When TiVSi4 (space group Amm2) ([001] axis strained uniaxially by +1.5%) is calculated with GGA-PBE, the distance from Si to its farthest first-shell neighbor is 3.075 angstrom and the mean transverse normal strain is -0.297 %.